We ran r²SCAN on the 193Ir Mössbauer spectrum of hexagonal Ti<sub>3</sub>IrPtIn<sub>3</sub> [No. 174] and found that its Ir quadrupole splitting is 2.03 mm/s, its V<sub>zz</sub> at the Ir nucleus is 12.5 ×10²¹ V/m² and its (V<sub>xx</sub> − V<sub>yy</sub>)/V<sub>zz</sub> at the Ir site is 0.58.
We ran r²SCAN on the 193Ir Mössbauer spectrum of hexagonal Sc<sub>3</sub>IrPd<sub>2</sub>Al<sub>3</sub> [No. 189] and found that its Ir quadrupole splitting is -3.35 mm/s, its V<sub>zz</sub> at the Ir nucleus is -21.7 ×10²¹ V/m² and its (V<sub>xx</sub> − V<sub>yy</sub>)/V<sub>zz</sub> at the Ir site is 0.00.
We ran r²SCAN on the Mössbauer signal from 197Au nuclei in AuPd<sub>2</sub>Ca<sub>6</sub>N [P2<sub>1</sub>/c, monoclinic] and found that its Au quadrupole splitting is -0.64 mm/s, its V<sub>zz</sub> at the Au nucleus is -6.01 ×10²¹ V/m² and its (V<sub>xx</sub> − V<sub>yy</sub>)/V<sub>zz</sub> at the Au site is 0.15.
When the 193Ir Mössbauer spectrum of Ti3Ir2Cu [Cmmm] is calculated with r²SCAN, the Ir quadrupole splitting is -0.22 mm/s, the V<sub>zz</sub> at the Ir nucleus is -1.36 ×10²¹ V/m² and the (V<sub>xx</sub> − V<sub>yy</sub>)/V<sub>zz</sub> at the Ir site is 0.61.
We ran r²SCAN on the 197Au Mössbauer spectrum of monoclinic CaMgAuAl [No. 12] and found that its Au quadrupole splitting is 1.62 mm/s, its V<sub>zz</sub> at the Au nucleus is 14.3 ×10²¹ V/m² and its (V<sub>xx</sub> − V<sub>yy</sub>)/V<sub>zz</sub> at the Au site is 0.65.
We ran r2SCAN+rVV10 on the 197Au Mössbauer spectrum of monoclinic AuSn<sub>2</sub>Se<sub>4</sub> [No. 9] and found that its Au quadrupole splitting is -3.30 mm/s, its V<sub>zz</sub> at the Au nucleus is -31.1 ×10²¹ V/m² and its (V<sub>xx</sub> − V<sub>yy</sub>)/V<sub>zz</sub> at the Au site is 0.09.
When the 197Au Mössbauer spectrum of monoclinic Ca<sub>8</sub>CuAu<sub>2</sub> [No. 8] is calculated with r²SCAN, the Au quadrupole splitting is -1.60 mm/s, the V<sub>zz</sub> at the Au nucleus is -14.8 ×10²¹ V/m² and the (V<sub>xx</sub> − V<sub>yy</sub>)/V<sub>zz</sub> at the Au site is 0.32.
We ran r2SCAN+rVV10 on the 197Au Mössbauer spectrum of orthorhombic RbKAuSb [No. 40] and found that its Au quadrupole splitting is -5.20 mm/s, its V<sub>zz</sub> at the Au nucleus is -49.1 ×10²¹ V/m² and its (V<sub>xx</sub> − V<sub>yy</sub>)/V<sub>zz</sub> at the Au site is 0.01.